DFT results

r²SCAN+SOC run on Bi2 Cl9 Cs3 (space group P-3m1) finished: valence spin splitting = 0.00 meV, valence spin splitting coefficient α = 0.00 eV Å, conduction spin splitting = 0.00 meV, conduction spin splitting coefficient α = 0.00 eV Å
r²SCAN+SOC run on F8 Rb1 Sc1 Sn2 (space group P-1) finished: valence spin splitting = 0.00 meV, valence spin splitting coefficient α = 0.00 eV Å, conduction spin splitting = 0.00 meV, conduction spin splitting coefficient α = 0.00 eV Å
r²SCAN+SOC run on Li1 Rb1 S3 Th1 (space group Cmcm) finished: valence spin splitting = 0.00 meV, valence spin splitting coefficient α = 0.00 eV Å, conduction spin splitting = 0.00 meV, conduction spin splitting coefficient α = 0.00 eV Å
r²SCAN+SOC run on As4 Cu2 O16 Zn3 (space group P1) finished: valence spin splitting = 7 meV, conduction spin splitting = 1 meV
r²SCAN+SOC run on C9H16N2O7S (space group P21) finished: valence spin splitting = 0.00 meV, conduction spin splitting = 0.00 meV
r²SCAN+SOC run on Ag1 P3 S6 (space group P2/c) finished: valence spin splitting = 0.00 meV, valence spin splitting coefficient α = 0.00 eV Å, conduction spin splitting = 0.00 meV, conduction spin splitting coefficient α = 0.00 eV Å
r²SCAN+SOC run on C7H9ClN4O2 (space group P-1) finished: valence spin splitting = 0.00 meV, valence spin splitting coefficient α = 0.00 eV Å, conduction spin splitting = 0.00 meV, conduction spin splitting coefficient α = 0.00 eV Å
r²SCAN+SOC run on Al4 P6 S18 (space group C2) finished: valence spin splitting = 10 meV, conduction spin splitting = 3 meV